* tetragonal Fe₃Co₃Pt₂Ni₂ (#99): MACE-MPA-0 (machine-learned potential) wavenumber of the lowest-lying optical phonon at the Brillouin zone centre (negative if imaginary) 62.51 cm⁻¹
* orthorhombic Hf₂NbB₄ (#71): PET-MAD-S 1.6 (machine-learned potential) wavenumber of the lowest-lying optical phonon at the Brillouin zone centre (negative if imaginary) 139.5 cm⁻¹
* hexagonal LaAuSi (#186): SevenNet-l3i5 (machine-learned potential) (remark: doubtful) wavenumber of the lowest-lying optical phonon at the Brillouin zone centre (negative if imaginary) 59.23 cm⁻¹
* dhcp aluminum, +0.75% biaxial strain in the (0001) plane: LDA wavenumber of the lowest-lying optical phonon at the Brillouin zone centre (negative if imaginary) 82.57 cm⁻¹